Computed values

According to HSE06, monoclinic Ta₅Sc in C2/m, No. 12 has a V/N of 19.0 Å³/atom.
At the rev-vdW-DF2 level, tetragonal AuH₄WNTe₄ in I4̄, No. 82 shows a V/N of 21.1 Å³/atom.
At the r2SCAN+rVV10 level, hexagonal AlTi₃ in P6₃/mmc, No. 194 (+1.8% shear, axes [11̄00] and [0001]) shows a calculated Eg of 0.00 eV. Experimentally, unstrained AlTi3 (P63/mmc) has a band gap of 0 eV (metallic, no gap).
At the PET-OMat-S (machine-learned potential) level, rhombohedral ordered Sc₀.₂In₀.₄Al₀.₄N in R3m, No. 160 (ordering with R3m symmetry, 30% of pairs unlike) shows an energy difference ΔE with respect to the R3m arrangement having 20% dissimilar-atom pairs of -4.270 meV atom⁻¹.
According to PBEsol+DMFT, Cr2Co3Cu in P4/mmm (on the lattice of Cr2Rh3Cu) has a largest paramagnetic-state d-shell local moment at long times of 0.848 μB, a highest instantaneous on-site magnetic moment of the d electrons of 2.329 μB and a mass enhancement factor of 1.919.
At the r²SCAN level, cubic NiIrMo₂Si₂ in F4̄3m, No. 216 (2 GPa) shows a calculated Eg of 0.00 eV.
According to SCAN0, C10H8N6 in P21/c (+2.25% shear strain between [100] and [010]) has a calculated Eg of 4.85 eV.
At the WC level, Heusler Co₂MnSi in Fm3̄m, No. 225 (biaxial ε∥ = +0.8%, (001) plane) shows a mean density of states in a window of roughly ±0.2 eV centred on EF of 0.308 states/eV per atom, an avg. Fermi velocity vF of 5.044 10⁵ m/s, a spin polarization near the Fermi level of 98.71 % and a largest single-site spin moment (m_max) of 2.866 μB. As measured, unstrained Co2MnSi (Heusler, Fm-3m) has an ordered moment of 3.57 μB (for Mn).
At the r²SCAN level, Sr4CdS5 in I4/m (on the lattice of Sr4PbS5) shows a calculated Eg of 2.40 eV.
According to r²SCAN, cubic NiUSr₂O₆ in Fm3̄m, No. 225 has a V/N of 13.6 Å³/atom.
According to PBEsol+D3(BJ), Na2HPSe4 in P1 (on the lattice of Cu2HPSe4) has a calculated Eg of 1.50 eV.
At the PBEsol level, rhombohedral Y₅C in R3̄m, No. 166 shows a mean density of states in a window of roughly ±0.2 eV centred on EF of 1.063 states/eV per atom.
At the MS2 level, rhombohedral SbTiO₃ in R3m, No. 160 shows a net magnetic moment μ of 0.20 Bohr magnetons per atom.
According to OFR2, rhombohedral TiIn₂CoO₆ in R3, No. 146 has a net magnetic moment μ of 0.30 Bohr magnetons per atom.
According to PET-MAD-S 1.6 (machine-learned potential), monoclinic InGeSb in Cm, No. 8 has a V/N of 25.0 Å³/atom.
At the AM05 level, rhombohedral SbFeO₃ in R3c, No. 161 (remark: not the ground state) shows a mean density of states in a window of roughly ±0.2 eV centred on EF of 0.409 states/eV per atom, a spin polarization near the Fermi level of -47.33 % and a largest single-site spin moment (m_max) of 3.632 μB.